Computed values

Compound  Case  Functional  Remark  Core-level Al 2p3/2 binding-energy shift (relative to Al bonded to 3 N in gaseous Al(NMe2)3) [eV]
amorphous Al2O3 with 7.2 OH per nm²  Al atom (in C6H19AlN3; bonded to 3 N, and to O of the surface) of reacted Al(NMe2)3 (turned into C6H19AlN3 (with H from the slab, on Al and O)), coverage 0.90 per nm²  PBEsol ΔSCF on r2SCAN+rVV10 geometries  not checked against measurements; one small patch, and a learned potential made the glass; the surface is metastable, as it has a lower form; other products may be lower  0.49